Q: What does DFT (r2SCAN) give for CuIn2 [Fm-3m]?
A: The intraband plasma frequency Ω$_p$ is 8.5 eV, the rms electron speed at E$_F$ is 1.35 ×10⁶ m/s, the logarithmic average phonon frequency ω$_{log}$ is 12 meV, the Allen–Dynes root-mean-square phonon frequency ω$_2$ is 14 meV, the λ⟨ω²⟩ is 61 meV² and the λ-weighted median phonon energy is 12 meV.

Q: What does DFT (r2SCAN) give for B2 TiRu [Pm-3m]?
A: The intraband plasma frequency Ω$_p$ is 4.7 eV, the rms electron speed at E$_F$ is 0.74 ×10⁶ m/s, the logarithmic average phonon frequency ω$_{log}$ is 27 meV, the Allen–Dynes root-mean-square phonon frequency ω$_2$ is 29 meV, the λ⟨ω²⟩ is 110 meV² and the λ-weighted median phonon energy is 27 meV.

Q: What does PBEsol + spin-orbit coupling give for Ba$_2$TaO$_4$ [I4/mmm]?
A: The ω$_p$ (E ∥ a) is 3.6 eV and the c-axis plasma frequency is 2.4 eV.

Q: What does DFT (r2SCAN) give for NbCu$_2$ [P6/mmm]?
A: The intraband plasma frequency Ω$_p$ is 4.8 eV, the rms electron speed at E$_F$ is 0.69 ×10⁶ m/s, the logarithmic average phonon frequency ω$_{log}$ is 20 meV, the Allen–Dynes root-mean-square phonon frequency ω$_2$ is 22 meV, the λ⟨ω²⟩ is 90 meV² and the λ-weighted median phonon energy is 21 meV.

Task: estimate the DFT-PBEsol result for C15 YFe2 [Fd-3m].
Answer: ω$_p$ for majority-spin electrons 2.8 eV, majority-spin density of states at the Fermi level 0.52 per eV per atom, e–ph coupling parameter λ$_{maj}$ of majority-spin electrons 0.33, λ$_{tr}$ (majority spin) 0.35, plasma frequency of the minority-spin carriers 2.6 eV and density of states at the Fermi energy in the minority spin channel 0.37 per eV per atom

Task: estimate the DFT (r2SCAN) result for A15 Cr.
Answer: intraband plasma frequency Ω$_p$ 3.8 eV, rms electron speed at E$_F$ 0.38 ×10⁶ m/s, spin-summed density of states at the Fermi energy 0.43 per eV per atom, electron-phonon coupling strength 0.28, transport e-ph coupling strength (λ$_{tr}$) 0.28 and median phonon energy weighted by α_tr²F(ω)/ω 31 meV
Measurements on Cr (Im-3m) find an electron–phonon coupling constant of 0.13 (femtosecond pump-probe reflectivity).

Task: estimate the DFT (r2SCAN) result for ThPtGa [P$\bar{6}$2m].
Answer: intraband plasma frequency Ω$_p$ 2.9 eV, rms electron speed at E$_F$ 0.41 ×10⁶ m/s, logarithmic average phonon frequency ω$_{log}$ 9.3 meV, Allen–Dynes root-mean-square phonon frequency ω$_2$ 11 meV, λ⟨ω²⟩ 42 meV² and λ-weighted median phonon energy 9.9 meV

Q: What does PBEsol + spin-orbit coupling give for Ta$_3$W [P4/mmm]?
A: The intraband plasma frequency Ω$_p$ is 8.1 eV, the rms electron speed at E$_F$ is 0.63 ×10⁶ m/s, the logarithmic average phonon frequency ω$_{log}$ is 14 meV, the Allen–Dynes root-mean-square phonon frequency ω$_2$ is 16 meV, the λ⟨ω²⟩ is 160 meV² and the λ-weighted median phonon energy is 15 meV.

Task: estimate the DFT (r2SCAN) result for rock-salt YS.
Answer: intraband plasma frequency Ω$_p$ 6.9 eV, rms electron speed at E$_F$ 0.92 ×10⁶ m/s, spin-summed density of states at the Fermi energy 0.45 per eV per atom, electron-phonon coupling strength 0.71, transport e-ph coupling strength (λ$_{tr}$) 1.01 and median phonon energy weighted by α_tr²F(ω)/ω 12 meV

Task: estimate the DFT (r2SCAN) result for tetragonal WSi2 [I4/mmm].
Answer: intraband plasma frequency Ω$_p$ 2.7 eV, rms electron speed at E$_F$ 0.77 ×10⁶ m/s, logarithmic average phonon frequency ω$_{log}$ 25 meV, Allen–Dynes root-mean-square phonon frequency ω$_2$ 32 meV, λ⟨ω²⟩ 82 meV² and λ-weighted median phonon energy 24 meV
Experiment gives it a plasma energy of 1.8 eV (along c, optical).

Task: estimate the DFT (r2SCAN) result for ZrSn$_2$ [Fddd].
Answer: ω$_p$ (E ∥ a) 4.8 eV, plasma frequency along the b axis 4.7 eV and c-axis plasma frequency 4.5 eV

Q: What does PBEsol + spin-orbit coupling give for Zr$_3$RhIrIn$_3$ [P$\bar{6}$]?
A: The intraband plasma frequency Ω$_p$ is 3.1 eV, the rms electron speed at E$_F$ is 0.43 ×10⁶ m/s, the spin-summed density of states at the Fermi energy is 0.40 per eV per atom, the electron-phonon coupling strength is 0.30, the transport e-ph coupling strength (λ$_{tr}$) is 0.33 and the median phonon energy weighted by α_tr²F(ω)/ω is 14 meV.